First-principles data

crystal, space group, case, theory, remark, result
InGa2As3, Imm2, (010) plane strained biaxially by -0.5%, GGA-PBE, -, E_strained − E_unstrained 0.550 meV per atom; mean in-plane stress σ_∥ (positive = tensile) -0.615 GPa
AgCu2Ga, P4/mmm, (001) plane strained biaxially by +2%, MACE-MPA-0 (machine-learned potential), doubtful: it relaxed to a cell whose proportions differ from the given one's by over 8%, E_strained − E_unstrained 1.734 meV per atom; mean in-plane stress σ_∥ (positive = tensile) 1.030 GPa
HfTi3C2N2, Pmm2, +1.5% uniaxial strain along [010], GFN1-xTB (tight binding), -, E_strained − E_unstrained 2.715 meV per atom; stress along the uniaxial loading direction (positive for tension) 5.041 GPa
zinc-blende indium(III) phosphide, -, under uniaxial strain of -2.25% in the [110] direction, rVV10, -, E_strained − E_unstrained 3.602 meV per atom; stress along the uniaxial loading direction (positive for tension) -1.924 GPa
MgZnO2, P4/mmm, -2.25% biaxial strain in the (100) plane, PET-OMat-S (machine-learned potential), -, E_strained − E_unstrained 10.55 meV per atom; mean in-plane stress σ_∥ (positive = tensile) -7.760 GPa
LuGaO3, P63/mmc, (0001) plane strained biaxially by -0.5%, GGA-PBE, -, E_strained − E_unstrained 0.564 meV per atom; mean in-plane stress σ_∥ (positive = tensile) -1.251 GPa
RuNiGeSi, P21/m, "+4.5% biaxial strain in (010), no Poisson relaxation", PET-OMat-S (machine-learned potential), -, E_strained − E_unstrained 63.83 meV per atom; mean in-plane stress σ_∥ (positive = tensile) 14.81 GPa
Ba2SnTiO6, P4mm, +1.5% shear strain between [001] and [100], GGA-PBEsol, -, E_strained − E_unstrained 0.947 meV per atom; shear stress σ_s 1.495 GPa
Cu2WS2Se2, P2, under uniaxial strain of +3% in the [010] direction, rev-vdW-DF2, -, E_strained − E_unstrained 4.859 meV per atom
BiRuO3, R3c, +2.4% uniaxial strain along [0001], MACE-MPA-0 (machine-learned potential), -, E_strained − E_unstrained 1.553 meV per atom; stress along the uniaxial loading direction (positive for tension) 1.608 GPa
Ga2AlSb3, Imm2, -3% uniaxial strain along [100], PET-OMat-S (machine-learned potential), -, E_strained − E_unstrained 6.948 meV per atom; stress along the uniaxial loading direction (positive for tension) -2.470 GPa
GaNbC2, P63mc, -1.5% biaxial strain in the (11-20) plane, MACE-MPA-0 (machine-learned potential), doubtful: it relaxed to a cell whose proportions differ from the given one's by over 8%, E_strained − E_unstrained 3.652 meV per atom; mean in-plane stress σ_∥ (positive = tensile) -3.017 GPa